Compound	Space group	Functional	Result
La3Mg2Au3Sn	Amm2	DFT-r2SCAN	bare intraband plasma frequency ħω_p 2.61 eV; minimum unscreened ħω_p over polarizations 1.90 eV; lowest volume plasmon energy Ep 11.72 eV; localized surface plasmon resonance quality factor −ε1/ε2 at 633 nm 0.16; solar absorptance at zero transmittance 42 %; visible light transmittance of a 10 nm film 23 %
Ca2MgPd3Al4	P-4m2	DFT-r2SCAN	bare intraband plasma frequency ħω_p 5.37 eV; minimum unscreened ħω_p over polarizations 3.65 eV; lowest volume plasmon energy Ep 13.06 eV; localized surface plasmon resonance quality factor −ε1/ε2 at 633 nm 2.1; solar absorptance at zero transmittance 23 %; visible light transmittance of a 10 nm film 46 %
Pt2SnSi	Pmmn	DFT-r2SCAN	bare intraband plasma frequency ħω_p 6.38 eV; minimum unscreened ħω_p over polarizations 5.10 eV; lowest volume plasmon energy Ep 17.70 eV; localized surface plasmon resonance quality factor −ε1/ε2 at 633 nm 0.52; solar absorptance at zero transmittance 34 %; visible light transmittance of a 10 nm film 29 %
Zr2Zn16Ga	R3m	DFT-r2SCAN	bare intraband plasma frequency ħω_p 3.89 eV; minimum unscreened ħω_p over polarizations 3.76 eV; lowest volume plasmon energy Ep 13.49 eV; solar absorptance at zero transmittance 41 %; visible light transmittance of a 10 nm film 16 %; spectral width of the indefinite-permittivity range 0.00 eV
Y2Ru2In	Immm	DFT-r2SCAN	bare intraband plasma frequency ħω_p 3.76 eV; minimum unscreened ħω_p over polarizations 3.02 eV; lowest volume plasmon energy Ep 13.00 eV; solar absorptance at zero transmittance 43 %; visible light transmittance of a 10 nm film 24 %; spectral width of the indefinite-permittivity range 0.00 eV
MgNi4B	P6/mmm	DFT-r2SCAN	bare intraband plasma frequency ħω_p 3.89 eV; minimum unscreened ħω_p over polarizations 3.64 eV; lowest volume plasmon energy Ep 12.93 eV; localized surface plasmon resonance quality factor −ε1/ε2 at 633 nm 0.42; solar absorptance at zero transmittance 36 %; visible light transmittance of a 10 nm film 27 %
HfAuGa	P-6m2	DFT-r2SCAN	bare intraband plasma frequency ħω_p 2.43 eV; minimum unscreened ħω_p over polarizations 2.08 eV; lowest volume plasmon energy Ep 13.96 eV; solar absorptance at zero transmittance 49 %; visible light transmittance of a 10 nm film 18 %; spectral width of the indefinite-permittivity range 0.00 eV
Rh5SnB2	Immm	DFT-r2SCAN	bare intraband plasma frequency ħω_p 3.84 eV; minimum unscreened ħω_p over polarizations 3.66 eV; lowest volume plasmon energy Ep 21.49 eV; localized surface plasmon resonance quality factor −ε1/ε2 at 633 nm 0.12; solar absorptance at zero transmittance 39 %; visible light transmittance of a 10 nm film 23 %